Calculated properties

r2SCAN+rVV10//rev-vdW-DF2 gives SiHCl3* → SiCl3* + H* over Si-terminated tetragonal MoSi2(112) in the presence of 4.0 N(CH3)2 per nm² (A = 1.24 nm²) (remark: the same calculation in rev-vdW-DF2 missed its lab check on clean surfaces' barriers; the barrier may be too low, as DFT didn't follow the whole path) a reaction barrier measured from the adsorbed reactant of 1.15 eV and a transition-state level on the energy profile, with the gas-phase reactant as zero of 0.81 eV.
optB88-vdW//rev-vdW-DF2 predicts that the dissociation step *OCHCC(O)O → *CC(O)O + *HCO on the (100) facet of Ir (remark: the same calculation in rev-vdW-DF2 missed its lab check) has a reaction barrier measured from the adsorbed reactant of 1.11 eV.
optB88-vdW//rev-vdW-DF2 gives the reaction Rh(C2H4)2(Cp)* → Rh(C2H4)2* + (Cp)* on Rh(211) precovered with 1.7 (Cp) per nm² (1.78 nm² cell) (remark: the same calculation in rev-vdW-DF2 missed its lab check on clean surfaces' barriers; the layer rearranges into a higher form than its reference, and a lower one may exist; an adsorbate's ring lies on the surface, and has nearly left its metal; an adsorbed state may be short-lived; the saddle has no imaginary mode on a rigid slab; the search may have missed a lower arrangement of the layer; the saddle is mainly another motion than the bond's breaking) a reaction barrier measured from the adsorbed reactant of 0.13 eV.
rev-vdW-DF2 gives the reaction Cu(dmap)2* → Cu(dmap)* + dmap* on Al-terminated θ-CuAl2(001) (dmap: 1-dimethylamino-2-propoxide) (remark: this method missed its lab check; a bond is so stretched that an adsorbate may be little more than its pieces) a reaction barrier measured from the adsorbed reactant of 0.18 eV.
r2SCAN+rVV10//rev-vdW-DF2 predicts that the reaction Al(CH3)3Cl* → Al(CH3)2Cl* + CH3* on W(110) (remark: the same calculation in rev-vdW-DF2 missed its lab check; a bond is so stretched that an adsorbate may be little more than its pieces) has a reaction barrier measured from the adsorbed reactant of 0.02 eV.
RPBE//rev-vdW-DF2 predicts that the surface reaction cyclo[CH(SiH)CHCHCHCH]* → (Cp)* + SiH* over the (131) surface of C54-type TiSi2, Si/Ti-terminated, axis setting a < b < c has a reaction barrier measured from the adsorbed reactant of 0.27 eV.
optB88-vdW//rev-vdW-DF2 gives Al–N(CH3)2 bond cleavage in Al(N(CH3)2)(Cp)*, giving Al(Cp)* and N(CH3)2*, on Al-terminated NiAl(100) (remark: the same calculation in rev-vdW-DF2 missed its lab check; an adsorbate's ring lies on the surface, and has nearly left its metal) a reaction barrier measured from the adsorbed reactant of 1.11 eV.
RPBE//rev-vdW-DF2 gives the reaction Ru(tmm)(CO)3* → Ru(CH2C(CH)CH2)(CO)3* + H* on Al-terminated RuAl(100) precovered with 16.1 H per nm² (1.61 nm² cell, tmm: trimethylenemethane) a reaction barrier measured from the adsorbed reactant of 1.24 eV and a ΔΔE_TS (covered − clean, each vs. gas phase) of -0.30 eV.
rev-vdW-DF2 predicts that the elementary step H2* → 2H* on Mo(321) in the presence of 1.8 C6H6* per nm² (A = 1.67 nm²) (remark: this method missed its lab check on clean surfaces' barriers; it may split as it lands) has a reaction barrier measured from the adsorbed reactant of 0.02 eV.
RPBE//rev-vdW-DF2 predicts that the reaction Rh(CH2CHCH2)(CO)2* → Rh(CO)2* + CH2CHCH2* on Si-terminated MnP-type RhSi(011) (axes b < a < c) precovered with 7.6 I per nm² (A = 1.58 nm²) (remark: an adsorbed state may be short-lived; the surface itself rearranges; the layer rearranges into a higher form than its reference, and a lower one may exist; only an estimate, as no saddle converged; the reactant is unbound in this method, so this means little) has a reaction barrier measured from the adsorbed reactant of 4.10 eV.
rev-vdW-DF2 gives the N2(a) → 2 N(a) step on a Ni2Al3(10-11) slab with Al termination (remark: this method missed its lab check) a reaction barrier measured from the adsorbed reactant of 1.11 eV and a transition-state level on the energy profile, with the gas-phase reactant as zero of -0.13 eV.
optB88-vdW//rev-vdW-DF2 gives the dissociation step *CHCCHCHO → *CCHCHO + *CH on the (111) facet of Pt (remark: the same calculation in rev-vdW-DF2 missed its lab check; the saddle has no imaginary mode on a rigid slab) a reaction barrier measured from the adsorbed reactant of 1.13 eV.